compound; space group; case; theory; result; lab value
SrLaMgAg; F-43m; -; DFT (r2SCAN); "calculated density 4.82 g cm⁻³; energy above the convex hull of competing phases 107 meV/atom; E_coh 2.68 eV per atom; D(EF) 0.76 per eV per atom"; -
Ca₃Fe₂Ir₂O₁₂; P1; -; r2SCAN+rVV10; "calculated density 6.18 g cm⁻³; energy above the convex hull of competing phases 57 meV/atom; E_coh 5.33 eV per atom"; -
NaNbN₂; R-3m; -; DFT (PBE); "calculated density 4.93 g cm⁻³; energy above the convex hull of competing phases -150 meV/atom; E_coh 5.43 eV per atom"; -
YOI; P4/nmm; -; DFT (r2SCAN); "calculated density 5.20 g cm⁻³; energy above the convex hull of competing phases -105 meV/atom; E_coh 5.74 eV per atom"; -
cotunnite-type CaCl2; Pnma; -; vdW-DF-cx; calculated density 2.74 g cm⁻³; CaCl2 (hydrophilite, Pnnm): density 2.15 g/cm³
Mg₂TaVO₆; R3; -; DFT (PBE); "calculated density 5.74 g cm⁻³; energy above the convex hull of competing phases 45 meV/atom; E_coh 6.16 eV per atom"; -
NaTa₃BS₄; Pm; -; DFT (r2SCAN); "calculated density 7.08 g cm⁻³; energy above the convex hull of competing phases 9 meV/atom; E_coh 6.01 eV per atom; D(EF) 0.26 per eV per atom"; -
Co₂HfAl; Fm-3m; -; DFT (r2SCAN); "calculated density 9.80 g cm⁻³; energy above the convex hull of competing phases -80 meV/atom; E_coh 5.41 eV per atom; D(EF) 0.23 per eV per atom"; -
CdSi₄P₄Cl₂; P6₃mc; -; r2SCAN+rVV10; "calculated density 2.94 g cm⁻³; energy above the convex hull of competing phases 25 meV/atom; E_coh 3.89 eV per atom"; -
ScTh2PSe4; C2/c; -; r2SCAN+rVV10; "calculated density 7.07 g cm⁻³; energy above the convex hull of competing phases 76 meV/atom; E_coh 5.79 eV per atom"; -
Ba₂(NH₂)₂S; C2/m; -; DFT (r2SCAN); "calculated density 3.54 g cm⁻³; E_coh 3.88 eV per atom"; -
VCrP; P4/nmm; no spin; DFT (PBE); "calculated density 6.07 g cm⁻³; E_coh 4.95 eV per atom; D(EF) 1.04 per eV per atom"; -
Ti₅Ga₄; P6₃/mcm; -; DFT (PBE); "calculated density 5.91 g cm⁻³; energy above the convex hull of competing phases 10 meV/atom; E_coh 4.54 eV per atom; D(EF) 1.22 per eV per atom"; -
NaFe2O3; Cm; -; r2SCAN+U; "calculated density 4.82 g cm⁻³; energy above the convex hull of competing phases 52 meV/atom; D(EF) 0.38 per eV per atom"; -
Cs₃TaSe₆; P1; -; DFT (r2SCAN); "calculated density 4.49 g cm⁻³; energy above the convex hull of competing phases 65 meV/atom; E_coh 3.58 eV per atom"; -
CeTh₇; Fm-3m; -; DFT (r2SCAN); "calculated density 11.56 g cm⁻³; energy above the convex hull of competing phases 8 meV/atom; E_coh 5.69 eV per atom; D(EF) 1.40 per eV per atom"; -